{"compound": "Sr5La19Bi3S29", "space_group": "P1", "system": "gap: own, wavelength: 248, period: 100, width: 30, height: 150", "method": "Meep, on r²SCAN", "WGP extinction ratio at 248 nm [dB]": 42.5, "optical transmission through the wire-grid polarizer (WGP) at 248 nm [%]": 43}
{"compound": "Hf₄AsN₄Br₂", "space_group": "No. 194", "method": "Meep, on r²SCAN+D4", "WGP extinction ratio at 248 nm [dB]": 44.9}
{"compound": "SrBi₄Ta₂O₁₁Te", "space_group": "No. 26", "system": "gap: HSE06, wavelength: 248, period: 100, width: 30, height: 240", "method": "Meep, on r²SCAN with the gap of HSE06", "remark": "a lower bound", "WGP extinction ratio at 248 nm [dB]": 63.8}
{"compound": "HfTe2", "space_group": "R-3m", "method": "Meep, on r²SCAN+D4", "WGP extinction ratio at 248 nm [dB]": 35.3, "optical transmission through the wire-grid polarizer (WGP) at 248 nm [%]": 43}
{"compound": "Sr₂Ir₂O₇", "space_group": "No. 227", "method": "Meep, on r²SCAN", "WGP extinction ratio at 248 nm [dB]": 12.2, "optical transmission through the wire-grid polarizer (WGP) at 248 nm [%]": 48}
{"compound": "Zr₃Nb₃O₃N₇", "space_group": "No. 8", "system": "gap: HSE06, wavelength: 248, period: 100, width: 30, height: 150", "method": "Meep, on r²SCAN with the gap of HSE06", "WGP extinction ratio at 248 nm [dB]": 42.5, "optical transmission through the wire-grid polarizer (WGP) at 248 nm [%]": 43}
{"compound": "Ag₂CdGeTe₄", "space_group": "No. 82", "method": "Meep, on r²SCAN with the gap of HSE06", "WGP extinction ratio at 248 nm [dB]": 40.6, "optical transmission through the wire-grid polarizer (WGP) at 248 nm [%]": 43}
{"compound": "Ba₂TiNbO₆", "space_group": "No. 225", "method": "Meep, on r²SCAN", "WGP extinction ratio at 248 nm [dB]": 25.9, "optical transmission through the wire-grid polarizer (WGP) at 248 nm [%]": 48}
{"compound": "Ba4IrO6", "space_group": "R-3c", "method": "Meep, on r²SCAN with the gap of HSE06", "WGP extinction ratio at 248 nm [dB]": 4.5, "optical transmission through the wire-grid polarizer (WGP) at 248 nm [%]": 84}
{"compound": "Ba₃GaTe₄I", "space_group": "No. 140", "system": "gap: HSE06, wavelength: 248, period: 100, width: 30, height: 150", "method": "Meep, on r²SCAN with the gap of HSE06", "WGP extinction ratio at 248 nm [dB]": 43.4, "optical transmission through the wire-grid polarizer (WGP) at 248 nm [%]": 37}
{"compound": "MoO₃", "space_group": "No. 167", "system": "gap: HSE06, wavelength: 248, period: 100, width: 30, height: 150", "method": "an index that was given by hand", "remark": "with an index that was given by hand", "WGP extinction ratio at 248 nm [dB]": 42.0, "optical transmission through the wire-grid polarizer (WGP) at 248 nm [%]": 42, "real part of the film's complex refractive index at 248 nm": 2.69, "imaginary refractive index k of the film at 248 nm": 1.90}
{"compound": "KSrPb₂Hf₂TiTaS₁₂", "space_group": "No. 6", "method": "Meep, on r²SCAN with the gap of HSE06", "WGP extinction ratio at 248 nm [dB]": 52.1, "optical transmission through the wire-grid polarizer (WGP) at 248 nm [%]": 42}
{"compound": "Ag₂ZnSiTe₄", "space_group": "No. 121", "system": "gap: HSE06, wavelength: 248, period: 100, width: 30, height: 150", "method": "Meep, on r²SCAN with the gap of HSE06", "WGP extinction ratio at 248 nm [dB]": 36.4, "optical transmission through the wire-grid polarizer (WGP) at 248 nm [%]": 43}
{"compound": "PbO", "space_group": "P4/nmm", "method": "Meep, on r²SCAN with the gap of HSE06", "WGP extinction ratio at 248 nm [dB]": 42.0, "optical transmission through the wire-grid polarizer (WGP) at 248 nm [%]": 40}
{"compound": "BaSrMgMoO6", "space_group": "F-43m", "system": "gap: G0W0, wavelength: 248, period: 100, width: 30, height: 150", "method": "Meep, on r²SCAN with the gap of G₀W₀@r²SCAN", "WGP extinction ratio at 248 nm [dB]": 31.9, "optical transmission through the wire-grid polarizer (WGP) at 248 nm [%]": 43}
{"compound": "BaOsIrB₂", "space_group": "No. 119", "system": "gap: HSE06, wavelength: 248, period: 100, width: 30, height: 200", "method": "Meep, on r²SCAN", "remark": "a lower bound", "WGP extinction ratio at 248 nm [dB]": 65.0}